Relaxed structures from a DFT study of B substituting for Si at the coincidence interface of Si-terminated CoSi2(111) with Ti(0001)

They can include metastable forms and reference structures, such as a clean host or a free molecule. Learned potentials proposed many of the starting structures, and made any amorphous part.

A slab (BCo35Si69Ti48, net moment 16.5 μB), relaxed in r2SCAN with the first 33 atoms held:
153
Lattice="9.3964 3.255 0 -7.5171 6.51 0 0 0 35.7" pbc="T T F"
Ti -2.58 3.977 13.349
Ti -0.26 5.552 13.349
Ti -2.784 6.773 13.349
Ti 3.94 2.814 13.506
Ti 2.346 4.963 13.506
Ti 5.004 5.27 13.506
Ti 0.183 2.941 13.698
Ti -5.062 4.899 13.698
Ti -0.744 8.462 13.698
Ti 1.878 1.007 14.305
Ti 7.6 4.387 14.305
Ti 1.812 7.653 14.305
Si -1.721 3.299 15.64
Si 1.962 3.299 15.58
Si 5.573 3.314 15.58
Si -3.801 6.369 15.64
Si 3.755 6.434 15.58
Si -0.102 6.635 15.64
Si 0.005 0.009 15.672
Co 3.778 2.088 16.165
Co -1.875 5.434 16.181
Co 1.797 5.467 16.165
Co 5.714 5.493 16.165
Co 0.105 2.149 16.272
Co -5.709 5.362 16.272
Co -0.02 8.791 16.272
Si 3.763 4.349 17.016
Si 1.924 1.046 17.115
Si -3.763 4.343 17.086
Si 0.015 4.344 17.086
Si 7.544 4.408 17.115
Si -1.876 7.615 17.086
Si 1.822 7.593 17.115
Ti 4.738 1.665 6.5
Ti 3.756 4.343 6.508
Ti 0.943 4.83 6.5
Ti -1.886 5.429 6.534
Ti 5.579 6.536 6.501
Ti 1.872 2.103 6.63
Ti -0.962 2.659 6.592
Ti 6.637 3.835 6.627
Ti -4.748 6.016 6.593
Ti 2.755 7.094 6.626
Ti 0.055 7.613 6.586
Ti -0.005 0.005 6.835
Ti -2.215 3.781 8.727
Ti -0.291 5.967 8.723
Ti -3.148 6.54 8.727
Ti 6.257 2.171 8.759
Ti 3.409 2.722 8.753
Ti 0.621 3.264 8.765
Ti -5.013 4.343 8.764
Ti 5.333 4.855 8.752
Ti 2.524 5.454 8.75
Ti 1.543 0.583 9.032
Ti 8.116 4.312 9.03
Ti 1.6 8.136 9.023
Ti 4.79 1.745 11.082
Ti 3.76 4.35 11.1
Ti 0.988 4.76 11.082
Ti -1.878 5.434 11.13
Ti 5.499 6.545 11.083
Ti -0.974 2.744 11.266
Ti -4.66 5.997 11.268
Ti -0.003 7.562 11.265
Ti 1.918 2.115 11.479
Ti 6.617 3.872 11.481
Ti 2.742 7.065 11.479
Ti 0.003 0.011 12.128
Si 3.769 2.166 18.544
Si -1.873 5.437 18.547
Si 1.873 5.435 18.544
Si 5.653 5.443 18.547
Si 0.029 2.182 18.59
Si -5.645 5.411 18.593
Si -0.008 8.709 18.592
Co -3.748 4.348 19.347
Co 3.767 4.346 19.277
Co 0.003 4.358 19.347
Co 1.903 1.084 19.361
Co 7.52 4.37 19.366
Co -1.877 7.604 19.352
Co 1.865 7.586 19.365
Si 0.004 0.004 20.13
Si -1.872 3.277 20.125
Si 1.892 3.267 20.1
Si 5.64 3.269 20.122
Si -3.743 6.511 20.125
Si -0.01 6.516 20.141
Si 3.764 6.509 20.107
Si 0.008 4.35 21.648
Si 3.766 4.352 21.61
Si 1.893 1.092 21.654
Si -3.75 4.346 21.651
Si 7.545 4.348 21.665
Si -1.879 7.624 21.658
Si 1.87 7.591 21.664
Co -1.865 3.265 22.422
Co 1.893 3.266 22.393
Co 5.648 3.292 22.432
Co -7.492 6.501 22.439
Co -3.753 6.518 22.422
Co 3.762 6.511 22.406
Co -0.019 6.517 22.45
Si 0.019 2.172 23.161
Si 3.77 2.188 23.155
Si -5.625 5.421 23.191
Si -1.883 5.43 23.197
Si 1.876 5.429 23.157
Si 5.646 5.444 23.189
Si 0.002 8.694 23.176
Si -1.859 3.251 24.697
Si 1.888 3.263 24.696
Si 5.653 3.322 24.738
Si -7.461 6.481 24.741
Si -3.746 6.535 24.696
Si -0.049 6.496 24.748
Si 3.748 6.512 24.686
Co 0.019 2.161 25.461
Co 3.778 2.195 25.457
Co -5.502 5.36 25.546
Co 1.866 5.433 25.459
Co 5.64 5.576 25.545
Co 0.008 8.69 25.472
B -3.747 4.344 25.574
Co -1.996 5.358 25.552
Si 1.901 1.099 26.236
Si 0.009 4.332 26.239
Si 7.536 4.343 26.241
Si 3.753 4.352 26.234
Si -1.871 7.614 26.241
Si 1.879 7.596 26.24
Co -3.751 4.347 27.56
Si 0.032 2.169 27.763
Si 3.763 2.199 27.76
Si 5.646 5.335 27.794
Si 1.871 5.417 27.761
Si -5.712 5.482 27.793
Si -1.786 5.477 27.799
Si 0.01 8.687 27.777
Co 1.883 1.081 28.54
Co 3.78 4.346 28.537
Co 0.004 4.358 28.543
Co 7.509 4.353 28.546
Co -1.867 7.585 28.545
Co 1.903 7.614 28.545
Si -1.902 3.281 28.978
Si -3.751 6.48 28.975
Si 3.802 6.535 28.972
Si -0.025 0.021 29.208
Si 5.652 3.228 29.202
Si 1.887 3.261 29.2
Si 0.036 6.542 29.204

A slab (BCo35Si69Ti48, net moment 16.5 μB), relaxed in r2SCAN with the first 33 atoms held:
153
Lattice="9.3964 3.255 0 -7.5171 6.51 0 0 0 35.7" pbc="T T F"
Ti -2.58 3.977 13.349
Ti -0.26 5.552 13.349
Ti -2.784 6.773 13.349
Ti 3.94 2.814 13.506
Ti 2.346 4.963 13.506
Ti 5.004 5.27 13.506
Ti 0.183 2.941 13.698
Ti -5.062 4.899 13.698
Ti -0.744 8.462 13.698
Ti 1.878 1.007 14.305
Ti 7.6 4.387 14.305
Ti 1.812 7.653 14.305
Si -1.721 3.299 15.64
Si 1.962 3.299 15.58
Si 5.573 3.314 15.58
Si -3.801 6.369 15.64
Si 3.755 6.434 15.58
Si -0.102 6.635 15.64
Si 0.005 0.009 15.672
Co 3.778 2.088 16.165
Co -1.875 5.434 16.181
Co 1.797 5.467 16.165
Co 5.714 5.493 16.165
Co 0.105 2.149 16.272
Co -5.709 5.362 16.272
Co -0.02 8.791 16.272
Si 3.763 4.349 17.016
Si 1.924 1.046 17.115
Si -3.763 4.343 17.086
Si 0.015 4.344 17.086
Si 7.544 4.408 17.115
Si -1.876 7.615 17.086
Si 1.822 7.593 17.115
Ti 4.754 1.666 6.5
Ti 3.77 4.345 6.508
Ti 0.957 4.832 6.501
Ti -1.871 5.43 6.534
Ti 5.595 6.537 6.501
Ti 1.886 2.105 6.628
Ti -0.947 2.659 6.593
Ti 6.65 3.836 6.63
Ti -4.731 6.017 6.59
Ti 2.769 7.096 6.626
Ti 0.069 7.614 6.588
Ti 0.009 0.006 6.836
Ti -2.2 3.782 8.727
Ti -0.278 5.968 8.725
Ti -3.133 6.541 8.727
Ti 6.271 2.172 8.762
Ti 3.423 2.725 8.752
Ti 0.636 3.265 8.764
Ti -4.998 4.345 8.762
Ti 5.347 4.857 8.755
Ti 2.538 5.456 8.751
Ti 1.559 0.584 9.027
Ti 8.131 4.313 9.031
Ti 1.615 8.138 9.025
Ti 4.796 1.745 11.083
Ti 3.764 4.35 11.101
Ti 0.993 4.76 11.082
Ti -1.872 5.434 11.13
Ti 5.506 6.545 11.082
Ti -0.97 2.745 11.266
Ti -4.653 5.997 11.267
Ti 0.005 7.562 11.266
Ti 1.922 2.112 11.479
Ti 6.623 3.873 11.482
Ti 2.751 7.063 11.479
Ti 0.005 0.011 12.131
Si 3.769 2.168 18.546
Si -1.874 5.434 18.546
Si 1.87 5.434 18.545
Si 5.65 5.445 18.545
Si 0.029 2.181 18.591
Si -5.643 5.413 18.59
Si -0.008 8.709 18.59
Co 3.763 4.349 19.279
Co 0.002 4.353 19.349
Co 1.907 1.086 19.362
Co -3.749 4.348 19.352
Co 7.517 4.372 19.364
Co -1.878 7.599 19.351
Co 1.867 7.588 19.364
Si 0.005 0.009 20.119
Si -1.873 3.277 20.132
Si 1.891 3.267 20.114
Si 5.636 3.268 20.111
Si -3.743 6.51 20.132
Si -0.007 6.512 20.13
Si 3.763 6.51 20.113
Si 3.764 4.35 21.616
Si 1.887 1.091 21.658
Si -3.752 4.346 21.658
Si 0.006 4.351 21.653
Si 7.524 4.355 21.662
Si -1.879 7.605 21.657
Si 1.881 7.601 21.662
Co 0.005 0.006 22.417
Co -1.871 3.265 22.433
Co 1.89 3.264 22.41
Co 5.639 3.269 22.411
Co -3.755 6.513 22.433
Co 0 6.521 22.429
Co 3.763 6.512 22.415
Si 0.01 2.177 23.172
Si 3.765 2.178 23.168
Si -5.636 5.427 23.18
Si -1.875 5.432 23.187
Si 1.882 5.431 23.168
Si 5.641 5.433 23.178
Si 0 8.692 23.175
Si 0 0.005 24.717
Si -1.883 3.255 24.731
Si 1.884 3.262 24.711
Si 5.644 3.26 24.714
Si -3.744 6.511 24.73
Si 0.003 6.52 24.725
Si 3.76 6.525 24.72
Co 0.003 2.173 25.474
Co 3.767 2.175 25.472
Co -5.634 5.44 25.491
Co -1.864 5.423 25.5
Co 1.881 5.434 25.471
Co 5.629 5.425 25.491
Co 0.002 8.687 25.486
Si 1.887 1.096 26.24
Si -3.755 4.343 26.245
Si 0.013 4.337 26.247
Si 3.754 4.341 26.241
Si 1.885 7.602 26.25
Si 7.518 4.345 26.25
Si -1.873 7.597 26.252
Si 0.006 2.176 27.767
Si 3.759 2.175 27.764
Si -1.844 5.412 27.798
Si 1.883 5.429 27.762
Si 5.612 5.411 27.792
Si -5.636 5.461 27.792
Si 0.003 8.685 27.786
Co 1.882 1.202 28.541
Co -3.753 4.342 28.518
Co 3.657 4.284 28.544
Co 7.516 4.349 28.537
Co -1.879 7.594 28.538
Co 1.888 7.599 28.537
B 1.887 3.251 28.57
Co 0.113 4.285 28.551
Si -1.876 3.277 29.167
Si 5.635 3.273 29.181
Si -7.503 6.512 29.18
Si -3.769 6.502 29.164
Si -0.006 6.506 29.182
Si 3.779 6.509 29.164

A slab (BCo35Si69Ti48, net moment 16.5 μB), relaxed in r2SCAN with the first 33 atoms held:
153
Lattice="9.3964 3.255 0 -7.5171 6.51 0 0 0 35.7" pbc="T T F"
Ti -2.58 3.977 13.349
Ti -0.26 5.552 13.349
Ti -2.784 6.773 13.349
Ti 3.94 2.814 13.506
Ti 2.346 4.963 13.506
Ti 5.004 5.27 13.506
Ti 0.183 2.941 13.698
Ti -5.062 4.899 13.698
Ti -0.744 8.462 13.698
Ti 1.878 1.007 14.305
Ti 7.6 4.387 14.305
Ti 1.812 7.653 14.305
Si -1.721 3.299 15.64
Si 1.962 3.299 15.58
Si 5.573 3.314 15.58
Si -3.801 6.369 15.64
Si 3.755 6.434 15.58
Si -0.102 6.635 15.64
Si 0.005 0.009 15.672
Co 3.778 2.088 16.165
Co -1.875 5.434 16.181
Co 1.797 5.467 16.165
Co 5.714 5.493 16.165
Co 0.105 2.149 16.272
Co -5.709 5.362 16.272
Co -0.02 8.791 16.272
Si 3.763 4.349 17.016
Si 1.924 1.046 17.115
Si -3.763 4.343 17.086
Si 0.015 4.344 17.086
Si 7.544 4.408 17.115
Si -1.876 7.615 17.086
Si 1.822 7.593 17.115
Ti 4.741 1.658 6.498
Ti 3.759 4.335 6.507
Ti 0.946 4.822 6.5
Ti -1.884 5.422 6.534
Ti 5.583 6.529 6.503
Ti 1.874 2.095 6.633
Ti -0.959 2.653 6.594
Ti 6.641 3.828 6.627
Ti -4.746 6.009 6.592
Ti 2.76 7.085 6.623
Ti 0.058 7.605 6.584
Ti 9.395 3.254 6.835
Ti -2.213 3.775 8.729
Ti 2.526 5.446 8.749
Ti -0.289 5.96 8.723
Ti -3.147 6.534 8.726
Ti 3.411 2.715 8.753
Ti 0.624 3.257 8.767
Ti 5.334 4.847 8.751
Ti 4.384 7.591 8.764
Ti -1.258 8.672 8.756
Ti 1.543 0.576 9.036
Ti 8.118 4.305 9.031
Ti 1.601 8.127 9.018
Ti 4.794 1.741 11.081
Ti 3.762 4.345 11.1
Ti 0.989 4.758 11.082
Ti -1.877 5.432 11.13
Ti 5.5 6.539 11.082
Ti -0.972 2.741 11.267
Ti -4.657 5.992 11.266
Ti 0.001 7.56 11.266
Ti 1.921 2.111 11.479
Ti 6.62 3.871 11.482
Ti 2.745 7.062 11.479
Ti 0.006 0.01 12.128
Si 3.768 2.167 18.545
Si -1.874 5.432 18.543
Si 1.869 5.438 18.543
Si 5.656 5.443 18.546
Si 0.03 2.184 18.588
Si -5.648 5.41 18.595
Si -0.005 8.706 18.59
Co -3.748 4.346 19.347
Co 0.001 4.359 19.349
Co 3.763 4.354 19.275
Co -1.876 7.597 19.346
Co 1.902 1.086 19.364
Co 7.53 4.369 19.366
Co 1.86 7.587 19.377
Si 0.011 0.004 20.148
Si -1.871 3.277 20.131
Si 1.89 3.271 20.099
Si 5.639 3.269 20.079
Si -3.745 6.51 20.12
Si 3.762 6.514 20.114
Si -0.013 6.511 20.157
Si -3.755 4.355 21.646
Si 0.003 4.354 21.649
Si 3.765 4.358 21.602
Si -1.879 7.589 21.643
Si 1.893 1.099 21.657
Si 7.563 4.343 21.663
Si 1.858 7.586 21.674
Co 5.655 3.249 22.358
Co -1.868 3.273 22.431
Co 1.884 3.277 22.396
Co -3.755 6.521 22.422
Co 3.758 6.527 22.422
Co -7.466 6.495 22.476
Co -0.039 6.5 22.49
Si 3.764 2.21 23.136
Si 5.647 5.406 23.078
Si 0.012 2.184 23.165
Si -5.598 5.416 23.25
Si -1.917 5.412 23.247
Si 1.882 5.437 23.161
Si 0.011 8.692 23.16
Si 5.689 3.185 24.659
Si -1.931 3.256 24.731
Si 1.877 3.31 24.7
Si 3.796 6.525 24.729
Si -3.752 6.657 24.652
Si -7.408 6.501 24.777
Si -0.132 6.475 24.777
Co 5.623 5.314 25.336
Co 3.766 2.232 25.449
Co 0.01 2.205 25.46
Co 1.825 5.496 25.463
Co 0.071 8.649 25.466
Co -5.299 5.359 25.667
Co -2.205 5.352 25.661
B -3.753 3.941 25.934
Si 7.53 4.335 26.186
Si -0.045 4.382 26.246
Si 3.719 4.386 26.209
Si 1.897 1.164 26.27
Si 1.961 7.646 26.265
Si -1.874 7.665 26.272
Si 5.642 5.541 27.586
Si 0.014 2.305 27.76
Si 3.761 2.326 27.762
Co -3.75 4.561 27.836
Si 1.865 5.554 27.77
Si 0.022 8.799 27.773
Si -5.705 5.648 27.885
Si -1.794 5.639 27.881
Co -0.004 4.485 28.539
Co 3.79 4.511 28.487
Co 7.493 4.499 28.469
Co 1.867 1.26 28.573
Co 1.907 7.747 28.552
Co -1.862 7.764 28.57
Si -1.968 3.414 28.968
Si 3.856 6.674 28.981
Si -3.754 6.674 29.081
Si -0.05 0.168 29.211
Si 1.914 3.438 29.197
Si 5.644 3.43 29.155
Si 0.033 6.673 29.236

A slab (BCo35Si69Ti48, net moment 6.1 μB), relaxed in r2SCAN with the first 33 atoms held:
153
Lattice="9.3964 3.255 0 -7.5171 6.51 0 0 0 35.7" pbc="T T F"
Ti -2.58 3.977 13.349
Ti -0.26 5.552 13.349
Ti -2.784 6.773 13.349
Ti 3.94 2.814 13.506
Ti 2.346 4.963 13.506
Ti 5.004 5.27 13.506
Ti 0.183 2.941 13.698
Ti -5.062 4.899 13.698
Ti -0.744 8.462 13.698
Ti 1.878 1.007 14.305
Ti 7.6 4.387 14.305
Ti 1.812 7.653 14.305
Si -1.721 3.299 15.64
Si 1.962 3.299 15.58
Si 5.573 3.314 15.58
Si -3.801 6.369 15.64
Si 3.755 6.434 15.58
Si -0.102 6.635 15.64
Si 0.005 0.009 15.672
Co 3.778 2.088 16.165
Co -1.875 5.434 16.181
Co 1.797 5.467 16.165
Co 5.714 5.493 16.165
Co 0.105 2.149 16.272
Co -5.709 5.362 16.272
Co -0.02 8.791 16.272
Si 3.763 4.349 17.016
Si 1.924 1.046 17.115
Si -3.763 4.343 17.086
Si 0.015 4.344 17.086
Si 7.544 4.408 17.115
Si -1.876 7.615 17.086
Si 1.822 7.593 17.115
Ti -0.978 2.611 5.918
Ti -5.025 5.405 6.022
Ti -2.584 8.205 5.996
B 1.222 2.421 6.297
Ti 0.653 4.624 6.32
Ti 0.013 7.589 6.378
Ti -2.16 5.47 6.536
Ti 6.702 3.768 6.643
Ti 2.674 6.626 6.559
Ti 5.493 6.345 6.711
Ti 3.285 3.672 6.811
Ti 0.172 0.296 6.975
Ti 2.736 1.047 7.303
Ti 0.871 2.85 8.494
Ti -1.827 3.486 8.501
Ti -1.495 8.363 8.505
Ti -0.283 5.829 8.663
Ti 4.215 7.668 8.686
Ti 1.456 7.945 8.717
Ti 5.237 4.557 8.764
Ti 2.589 5.324 8.887
Ti -3.106 6.082 8.884
Ti 7.938 4.03 9.152
Ti 3.375 2.531 9.359
Ti -6.317 6.801 9.593
Ti -3.607 3.253 10.743
Ti 1.085 4.565 11.014
Ti -0.878 2.643 11.145
Ti -1.773 5.303 11.082
Ti -2.394 8.098 11.074
Ti 3.905 4.49 11.213
Ti -4.47 6.049 11.322
Ti 0.283 7.469 11.28
Ti 2.931 7.08 11.362
Ti 6.649 3.866 11.578
Ti 1.913 2.016 11.663
Ti -7.476 6.504 12.283
Si 3.77 2.169 18.546
Si -1.876 5.436 18.545
Si 1.87 5.435 18.546
Si 5.651 5.447 18.544
Si 0.028 2.181 18.591
Si -5.644 5.411 18.59
Si -0.009 8.71 18.59
Co -0.002 4.355 19.348
Co 3.765 4.351 19.279
Co 1.906 1.083 19.361
Co -3.749 4.349 19.352
Co 7.517 4.372 19.365
Co -1.878 7.601 19.352
Co 1.866 7.588 19.364
Si 0.004 0.007 20.12
Si -1.875 3.276 20.135
Si 1.89 3.267 20.103
Si 5.636 3.269 20.113
Si -3.743 6.51 20.134
Si -0.008 6.513 20.132
Si 3.763 6.511 20.116
Si 3.764 4.352 21.615
Si 1.888 1.089 21.658
Si -3.753 4.347 21.659
Si 0.004 4.352 21.653
Si 7.523 4.354 21.663
Si -1.878 7.606 21.658
Si 1.881 7.602 21.663
Co 0.006 0.007 22.419
Co -1.872 3.266 22.436
Co 1.889 3.265 22.392
Co 5.638 3.27 22.414
Co -3.755 6.514 22.435
Co 0 6.521 22.431
Co 3.763 6.514 22.417
Si 0.013 2.178 23.168
Si 3.762 2.18 23.164
Si -5.636 5.427 23.187
Si -1.875 5.433 23.192
Si 1.883 5.427 23.164
Si 5.64 5.434 23.184
Si 0.001 8.692 23.182
Si 0.002 0.002 24.72
Si -1.882 3.261 24.736
Si 1.884 3.262 24.691
Si 5.646 3.263 24.719
Si -3.749 6.51 24.736
Si 0 6.522 24.728
Si 3.764 6.524 24.726
Co 0.007 2.173 25.465
Co 3.764 2.179 25.462
Co -5.636 5.438 25.5
Co -1.867 5.429 25.504
Co 1.88 5.43 25.462
Co 5.634 5.426 25.497
Co 0.002 8.688 25.491
Si 1.888 1.101 26.25
Si 3.75 4.341 26.247
Si -3.756 4.343 26.256
Si 0.014 4.335 26.252
Si 7.522 4.351 26.262
Si -1.88 7.601 26.264
Si 1.886 7.596 26.261
Si -0.009 2.166 27.756
Si 3.774 2.169 27.752
Si -1.836 5.402 27.804
Si 1.881 5.448 27.754
Si 5.595 5.408 27.8
Si -5.633 5.479 27.802
Si 0.003 8.686 27.788
Co 1.887 1.146 28.527
Co -3.757 4.342 28.532
Co 0.052 4.314 28.528
Co 3.709 4.317 28.523
Co 7.509 4.347 28.55
Co -1.874 7.589 28.552
Co 1.888 7.609 28.551
Si -0.003 0.001 29.176
Si -1.897 3.266 29.16
Si 5.646 3.258 29.173
Si -3.749 6.491 29.161
Si 0.002 6.521 29.175
Si 3.775 6.527 29.159

A slab (Co35Si70Ti48, net moment 10.4 μB), relaxed in r2SCAN with the first 33 atoms held:
153
Lattice="9.3964 3.255 0 -7.5171 6.51 0 0 0 35.7" pbc="T T F"
Ti -2.58 3.977 13.349
Ti -0.26 5.552 13.349
Ti -2.784 6.773 13.349
Ti 3.94 2.814 13.506
Ti 2.346 4.963 13.506
Ti 5.004 5.27 13.506
Ti 0.183 2.941 13.698
Ti -5.062 4.899 13.698
Ti -0.744 8.462 13.698
Ti 1.878 1.007 14.305
Ti 7.6 4.387 14.305
Ti 1.812 7.653 14.305
Si -1.721 3.299 15.64
Si 1.962 3.299 15.58
Si 5.573 3.314 15.58
Si -3.801 6.369 15.64
Si 3.755 6.434 15.58
Si -0.102 6.635 15.64
Si 0.005 0.009 15.672
Co 3.778 2.088 16.165
Co -1.875 5.434 16.181
Co 1.797 5.467 16.165
Co 5.714 5.493 16.165
Co 0.105 2.149 16.272
Co -5.709 5.362 16.272
Co -0.02 8.791 16.272
Si 3.763 4.349 17.016
Si 1.924 1.046 17.115
Si -3.763 4.343 17.086
Si 0.015 4.344 17.086
Si 7.544 4.408 17.115
Si -1.876 7.615 17.086
Si 1.822 7.593 17.115
Ti 3.759 4.346 6.531
Ti -1.876 5.423 6.473
Ti 4.773 1.677 6.606
Ti 1.916 2.086 6.601
Ti -0.94 2.679 6.559
Ti 6.64 3.848 6.58
Ti 1.004 4.846 6.567
Ti -4.727 5.997 6.578
Ti 2.763 7.085 6.557
Ti 0.085 7.635 6.6
Ti 5.543 6.515 6.703
Ti 0.024 0.008 6.885
Ti 0.644 3.239 8.741
Ti -2.136 3.826 8.742
Ti -0.317 5.994 8.705
Ti -3.14 6.486 8.721
Ti 3.38 2.747 8.785
Ti -5.074 4.4 8.841
Ti 5.341 4.767 8.829
Ti 2.587 5.511 8.789
Ti -1.187 8.701 8.789
Ti 8.098 4.365 8.975
Ti 1.605 8.136 9.043
Ti 1.566 0.604 9.054
Ti 5.586 6.534 11.05
Ti 4.832 1.718 11.076
Ti 3.788 4.337 11.143
Ti 0.997 4.729 11.074
Ti -1.848 5.42 11.111
Ti -0.958 2.718 11.266
Ti -4.637 6.008 11.275
Ti 0.088 7.508 11.32
Ti 2.841 7.036 11.426
Ti 1.931 2.124 11.474
Ti 6.643 3.824 11.462
Ti -7.485 6.497 12.187
Si 3.77 2.168 18.545
Si -1.874 5.434 18.545
Si 1.871 5.434 18.545
Si 5.65 5.446 18.545
Si 0.029 2.182 18.59
Si -5.643 5.413 18.59
Si -0.008 8.709 18.59
Co -3.748 4.348 19.35
Co 3.764 4.349 19.281
Co -1.877 7.6 19.35
Co 1.906 1.087 19.363
Co 0.003 4.354 19.35
Co 7.517 4.371 19.363
Co 1.867 7.588 19.363
Si 0.005 0.008 20.119
Si -1.873 3.276 20.13
Si 1.891 3.267 20.111
Si 5.636 3.268 20.111
Si -3.743 6.51 20.13
Si -0.007 6.513 20.13
Si 3.764 6.51 20.111
Si 3.764 4.349 21.619
Si 1.887 1.092 21.662
Si -3.753 4.346 21.656
Si 0.007 4.352 21.657
Si 7.522 4.353 21.662
Si -1.878 7.605 21.657
Si 1.88 7.603 21.663
Co 0.004 0.009 22.416
Co -1.871 3.265 22.428
Co 1.89 3.265 22.409
Co 5.638 3.267 22.409
Co -3.755 6.514 22.427
Co 0.001 6.521 22.427
Co 3.762 6.512 22.409
Si 0.01 2.178 23.175
Si 3.764 2.177 23.172
Si -5.637 5.427 23.175
Si -1.876 5.432 23.181
Si 1.883 5.43 23.172
Si 5.64 5.433 23.172
Si 0 8.692 23.175
Si 0.003 0.005 24.72
Si -1.876 3.262 24.729
Si 1.883 3.261 24.718
Si 5.64 3.261 24.718
Si -3.756 6.514 24.728
Si 0.001 6.516 24.728
Si 3.761 6.514 24.718
Co 0.005 2.176 25.476
Co 3.761 2.175 25.474
Co -5.636 5.427 25.476
Co -1.877 5.43 25.483
Co 1.881 5.429 25.475
Co 5.64 5.43 25.474
Co 0.001 8.686 25.477
Si 1.883 1.087 26.261
Si -3.756 4.342 26.264
Si 0.004 4.343 26.264
Si 3.762 4.343 26.259
Si 7.522 4.344 26.262
Si -1.876 7.599 26.264
Si 1.882 7.598 26.263
Si 0.002 2.174 27.779
Si 3.76 2.174 27.777
Si -5.637 5.428 27.779
Si -1.878 5.429 27.783
Si 1.88 5.43 27.778
Si 5.64 5.429 27.778
Si 0.001 8.685 27.779
Co 1.882 1.086 28.549
Co 3.76 4.343 28.546
Co 7.52 4.343 28.549
Co -3.757 4.341 28.551
Co 0.003 4.342 28.551
Co -1.878 7.598 28.551
Co 1.88 7.597 28.55
Si 0.002 0.003 29.205
Si -1.877 3.258 29.205
Si 1.882 3.256 29.203
Si 5.64 3.259 29.203
Si -3.757 6.512 29.205
Si 0.001 6.513 29.205
Si 3.76 6.512 29.203

A slab (BCo35Si69Ti48, net moment 16.5 μB), relaxed in r2SCAN with the first 33 atoms held:
153
Lattice="9.3964 3.255 0 -7.5171 6.51 0 0 0 35.7" pbc="T T F"
Ti -2.58 3.977 13.349
Ti -0.26 5.552 13.349
Ti -2.784 6.773 13.349
Ti 3.94 2.814 13.506
Ti 2.346 4.963 13.506
Ti 5.004 5.27 13.506
Ti 0.183 2.941 13.698
Ti -5.062 4.899 13.698
Ti -0.744 8.462 13.698
Ti 1.878 1.007 14.305
Ti 7.6 4.387 14.305
Ti 1.812 7.653 14.305
Si -1.721 3.299 15.64
Si 1.962 3.299 15.58
Si 5.573 3.314 15.58
Si -3.801 6.369 15.64
Si 3.755 6.434 15.58
Si -0.102 6.635 15.64
Si 0.005 0.009 15.672
Co 3.778 2.088 16.165
Co -1.875 5.434 16.181
Co 1.797 5.467 16.165
Co 5.714 5.493 16.165
Co 0.105 2.149 16.272
Co -5.709 5.362 16.272
Co -0.02 8.791 16.272
Si 3.763 4.349 17.016
Si 1.924 1.046 17.115
Si -3.763 4.343 17.086
Si 0.015 4.344 17.086
Si 7.544 4.408 17.115
Si -1.876 7.615 17.086
Si 1.822 7.593 17.115
Ti 4.748 1.665 6.499
Ti 3.765 4.344 6.507
Ti 0.952 4.83 6.5
Ti -1.877 5.43 6.533
Ti 5.589 6.537 6.501
Ti 1.881 2.104 6.629
Ti -0.953 2.66 6.592
Ti 6.645 3.836 6.628
Ti -4.738 6.017 6.591
Ti 2.764 7.095 6.625
Ti 0.064 7.614 6.587
Ti 0.004 0.006 6.835
Ti -2.206 3.782 8.727
Ti -0.283 5.968 8.724
Ti -3.139 6.541 8.726
Ti 6.265 2.171 8.76
Ti 3.417 2.723 8.752
Ti 0.63 3.264 8.764
Ti -5.005 4.344 8.763
Ti 5.34 4.856 8.752
Ti 2.532 5.455 8.75
Ti 1.552 0.584 9.03
Ti 8.124 4.312 9.03
Ti 1.608 8.137 9.023
Ti 4.794 1.744 11.082
Ti 3.763 4.349 11.1
Ti 0.991 4.76 11.081
Ti -1.875 5.434 11.13
Ti 5.502 6.544 11.082
Ti -0.971 2.744 11.266
Ti -4.655 5.996 11.267
Ti 0.002 7.561 11.266
Ti 1.921 2.113 11.479
Ti 6.621 3.872 11.48
Ti 2.747 7.064 11.479
Ti 0.004 0.01 12.129
Si 3.773 2.167 18.547
Si -1.875 5.436 18.547
Si 1.874 5.434 18.544
Si 5.65 5.447 18.544
Si 0.03 2.18 18.589
Si -5.644 5.411 18.59
Si -0.009 8.706 18.591
Co 0.003 4.355 19.346
Co 3.768 4.351 19.281
Co 1.908 1.085 19.359
Co -3.752 4.35 19.351
Co 7.515 4.37 19.359
Co -1.877 7.599 19.357
Co 1.867 7.582 19.364
Si 0.004 0.004 20.103
Si -1.876 3.278 20.114
Si 1.894 3.268 20.096
Si 5.636 3.266 20.12
Si -3.742 6.511 20.139
Si -0.008 6.512 20.139
Si 3.763 6.51 20.123
Si 0.007 4.359 21.649
Si 3.775 4.353 21.619
Si 1.898 1.085 21.654
Si -3.762 4.35 21.658
Si 7.516 4.344 21.654
Si -1.877 7.603 21.666
Si 1.881 7.588 21.663
Co -1.882 3.267 22.402
Co 1.904 3.271 22.383
Co 5.639 3.264 22.429
Co -3.753 6.512 22.447
Co 0.001 6.518 22.447
Co 3.763 6.51 22.433
Co 1.886 9.757 22.39
Si 0.013 2.175 23.08
Si 3.764 2.177 23.189
Si -5.639 5.426 23.195
Si -1.876 5.428 23.197
Si 1.885 5.425 23.191
Si 5.645 5.432 23.192
Si 0.005 8.688 23.192
Si -1.883 3.276 24.69
Si 1.899 3.26 24.677
Si 5.639 3.267 24.742
Si 1.874 9.758 24.679
Si -3.759 6.511 24.753
Si 0.007 6.514 24.753
Si 3.762 6.514 24.751
Co 0.005 2.176 25.342
Co 3.747 2.176 25.507
Co -5.662 5.446 25.51
Co -1.87 5.416 25.516
Co 1.88 5.397 25.507
Co 5.67 5.443 25.509
Co 0.011 8.7 25.51
Si 1.816 1.129 26.252
Si 0.002 4.266 26.253
Si -3.781 4.364 26.288
Si 3.791 4.356 26.282
Si 7.591 4.382 26.253
Si -1.876 7.601 26.267
Si 1.876 7.566 26.287
B 0.004 2.174 27.311
Si 3.714 2.177 27.802
Si 1.866 5.315 27.811
Si -1.854 5.386 27.809
Si -5.728 5.499 27.812
Si 5.749 5.473 27.812
Si 0.028 8.726 27.805
Co -1.469 1.347 28.497
Co 1.459 1.312 28.497
Co 0.022 3.863 28.496
Co -1.878 7.599 28.538
Co 3.883 4.349 28.572
Co -3.82 4.448 28.578
Co 1.824 7.492 28.577
Si 3.76 6.515 29.149
Si 5.82 3.337 29.174
Si -0.02 6.321 29.175
Si -3.919 6.634 29.175
Si 2.074 3.33 29.336
Si -2.034 3.389 29.34
Si 1.847 9.569 29.338
